First-principles data

- single Rh adatom at a close-packed step on vicinal Ag(100): transition-state theory on RPBE with r²SCAN+rVV10's prefactor (remark: the same calculation in r2SCAN+rVV10 missed its lab check on barriers; the adatom is metastable, as it's lower once it enters or rearranges the surface; the prefactor is assumed, and may be tenfold off) step-edge exchange rate per path for adatom descent at 25 °C 8.4e+07 s⁻¹, step-edge exchange rate per path for adatom descent at 100 °C 7.2e+08 s⁻¹, step-edge exchange rate per path for adatom descent at 250 °C 8.4e+09 s⁻¹, step-edge exchange rate per path for adatom descent at 400 °C 3.3e+10 s⁻¹